According to DFT (PBEsol), K2Na2PdPtAs4 [C2/m] has an E_mix (ref. KNaPdAs2 and KNaPtAs2, both Cmcm) of -2.499 meV/atom.